## anatase-phase TiO₂ in which 1 Lu and 1 Ta replace Ti atoms in a cell of 8 formula units, lowest-energy configuration found, zero stress, space group P2
r2SCAN+rVV10 results
remark: not checked against measurements; its symmetry isn't settled
effective coordination number of Lu: 5.8
largest displacement of Lu from its ideal site: 0.00 Å
mean bond length of Ta: 1.956 Å
shortest bond of Ta: 1.916 Å
effective coordination number of Ta: 5.6
largest displacement of Ta from its ideal site: 0.00 Å

## rutile TiO2 with 2 Lu for Ti and 1 O vacancy in 8 formula units, lowest arrangement found, stress-free, space group Imm2
r2SCAN+rVV10 results
remark: not checked against measurements
effective coordination number of Lu: 6
largest displacement of Lu from its ideal site: 0.12 Å
largest displacement of O from its ideal site: 0.21 Å

## t-Hf₀.₅Zr₀.₅O₂:Lu (P42/nmc) with 6.25% Lu on the cation sublattice and 1.56% charge-compensating V_O on the O sublattice, fully relaxed, single Hf₁₅Zr₁₅Lu₂O₆₃ SQS
r2SCAN+rVV10 results
effective coordination number of Lu: 7.6
mean bond length of Lu: 2.281 Å
effective coordination number of Hf: 6.6
mean bond length of Hf: 2.138 Å
effective coordination number of Zr: 6.9
mean bond length of Zr: 2.161 Å

## antipolar orthorhombic (Pbca) Hf0.5Zr0.5O2 with Lu on 12.5% of the cation sites and Ta on 12.5% of the cation sites, stress-free, one quasi-random Hf12Zr12Lu4Ta4O64 cell
r2SCAN+rVV10 results
effective coordination number of Lu: 6.8
mean bond length of Lu: 2.225 Å
effective coordination number of Hf: 6.8
mean bond length of Hf: 2.136 Å
effective coordination number of Zr: 6.8
mean bond length of Zr: 2.146 Å